Calculated properties

intermetallic CoNiCu (space group P3m1, trigonal) was studied in DFT-PBEsol, where its net spin moment equals 0.7 Bohr magnetons per atom.
Within DFT-r2SCAN, Pb4ZnS4Te (space group I4/m) is found to have a hole eff. mass (directional harmonic avg.) of 0.410 m_e.